With DFT-PBEsol, we obtain for MgZnO₂ in R3̄m, no. 166 a volume of 9.5 A^3/atom.
Calculations on LiAlSi in F-43m (at 5 GPa) with DFT-PBEsol (remark: without LO-TO splitting) yield a top zone-centre optical mode of 409 cm-1.